Calculations on a (010) film of HfWO4 (about 10 Å thick ({110} on the underlying tetragonal axes), with Se for the outermost O) with PBEsol yield a density of states within about 0.2 eV of the Fermi level of 0.636 states/eV per atom.
With r2SCAN, we obtain for Cu substituting for Mg (site 1 of 2) in MgZn2O3 (space group P3m1) (1 in 6) (remark: doubtful: it includes the strain energy of another functional's geometry) a substitution energy of 5.1 eV.
Calculations on a neutral Al vacancy in ordered Al₀.₅Ga₀.₅N (space group P4̄m2, tetragonal) (32-atom cell, chemical potentials of the pure elements) with r2SCAN (remark: doubtful: the cell, or its vacuum, may be too small for this result) yield a defect formation energy of 8.9 eV.
Calculations on zircon-type ScAsO4 (space group I41/amd) with PBEsol yield a highest zone-centre vibration of the computed cell of 884.2 cm⁻¹.
With PW91, we obtain for the (100) face of PbSi₂C₃ (space group Imm2, orthorhombic) (9.8 Å thin film) an ionization energy of 4.9 eV.
Calculations on Ti3Cu2Al (space group Pmmn) with PET-OMat-S (machine-learned potential) yield a volume of 15 Å³/atom.
With PBEsol, we obtain for the (001) face of marcasite FeTe₂ (3.8 Å thin film) (remark: doubtful) a density of states within about 0.2 eV of the Fermi level of 0.968 states/eV per atom.
With PBEsol, we obtain for bcc In a density of states within about 0.2 eV of the Fermi level of 0.469 states/eV per atom and a mean Fermi velocity of 14.49 10⁵ m/s.
With SevenNet-0 (machine-learned potential), we obtain for ordered Mg₀.₅Zn₀.₅O (space group C2/m, monoclinic) a volume of 10 Å³/atom.
Calculations on MoP (space group P3m1, trigonal) (at a (0001) biaxial strain of +2.4%) with PBEsol yield a lattice constant a of 3.285 Å and a lattice constant c of 3.122 Å.
With PET-OMAD-S (machine-learned potential), we obtain for the (11-20) surface of Ga3AlP3As (space group R3m) (3.9 Å film) a surface energy of 0.7 J/m2.
Calculations on BaSrScTaO₆ (space group F4̄3m, cubic) with LDA yield an energy of formation of -3.7 eV/atom.
Calculations on Hf2NbTaTiC5 (space group Imm2) with PET-MAD-S 1.6 (machine-learned potential) yield a volume of 11 Å³/atom.
With LDA, we obtain for the (001) surface of PdNiGeSi (space group P21) (16.7 Å film) a work function of 4.8 eV.
With PBE, we obtain for the (112̄0) face of wurtzite InN (7.2 Å thin film) an electron affinity of 4.8 eV. As measured, InN (P63mc) has an electron affinity of 5.7 eV.
Calculations on PbZr3O8 (space group Cmmm) with PBEsol yield a density of 6.432 g/cm³, a mean distance to the nearest neighbour of 2.103 Å, a lattice constant a of 6.892 Å, a lattice constant b of 6.945 Å, a lattice constant c of 6.567 Å and a mean distance from Zr to its 6 nearest neighbours of 2.101 Å.
With HSE06@PBE, we obtain for the (110) face of AgO₄I (space group I4̄2m, tetragonal) (3.7 Å thin film) a computed smallest direct gap of 3.243 eV.
With WC, we obtain for the (001) surface of ZrTiN2 (space group Pmmn) (12.4 Å film) a work function of 3.0 eV.
Calculations on the (010) face of LaAu (space group Cmcm, orthorhombic) (22.7 Å thin film) with PBEsol yield a work function of 2.8 eV.
With r²SCAN+D4, we obtain for a neutral S vacancy (site 3 of 6) in a sheet of Bi3SbS6 (30-atom cell) an electron affinity of 4.2 eV.
Calculations on a neutral O vacancy in cubic BaTiO₃ (space group Pm3̄m, cubic) (40-atom cell, chemical potentials of the pure elements) with LDA yield a defect formation energy of 5.6 eV.
With LDA, we obtain for a sheet of ordered Hf₀.₅Zr₀.₅SSe (space group P2/m, monoclinic) (1 layer thick) an electron affinity of 5.5 eV.
Calculations on KAuF4 (space group I4/mcm) with HSE06@PBE yield a computed widest gap near the Fermi level of 4.445 eV and a computed gap between filled and empty levels of 4.445 eV.
With PBEsol, we obtain for a neutral Sn vacancy in ordered Sn₀.₁₂₅Si₀.₈₇₅ (space group Amm2, orthorhombic) (32-atom supercell) a mean outward shift of the defect site's first shell of neighbours of -0.383 Å and a largest shift of a host atom of 0.681 Å.
Calculations on N replacing O (site 5 of 5) in ordered BaZr₀.₅Hf₀.₂₅Ti₀.₂₅O₃ (space group I4mm, tetragonal) (8.33% N-doped) with HSEsol yield a computed gap between filled and empty levels of 1.865 eV, a net spin moment of the cell of 1 μB and a largest spin moment on one atom of 0.535 μB.
With PBE, we obtain for the (110) face of VCoSi (space group F4̄3m, cubic) (5.7 Å thin film) a work function of 4.4 eV.
With PBEsol, we obtain for PtAg₃ (space group Pm3̄m, cubic) a volume of 16 Å³/atom.
With PBE+D3(BJ), we obtain for a sheet of PdPtAsI (space group R3m, rhombohedral) (number of layers: 2) (remark: doubtful) a work function of 4.7 eV.
Calculations on TaMoN₂ (space group P3̄m1, trigonal) with PBE yield a density of states within about 0.4 eV of the Fermi level of 0.395 states/eV per atom, a shear modulus (Hill average) of 212.5 GPa, a Young's modulus (Hill average) of 526.4 GPa, an elastic constant C11 of 541.2 GPa, an elastic constant C12 of 222.6 GPa and an elastic constant C13 of 187.2 GPa.
Calculations on ordered Cd₀.₂₅Hg₀.₇₅Se₀.₅Te₀.₅ (space group Cmm2, orthorhombic) with LDA yield a computed band gap of 0.0 eV.
Calculations on ordered Al₀.₇₅Ga₀.₂₅Sb (space group P4̄3m, cubic) with PET-OMAD-S (machine-learned potential) yield a bulk modulus of 47 GPa.
Calculations on neutral Li in an interstitial position in chalcopyrite ZnSiAs₂ (32-atom supercell) with PBEsol+D3(BJ) yield a computed widest gap near the Fermi level of 1.094 eV and a computed gap between filled and empty levels of 0.000 eV. In experiments on undoped ZnSiAs2 (chalcopyrite, I-42d), the band gap is 1.7 eV (300 K, direct).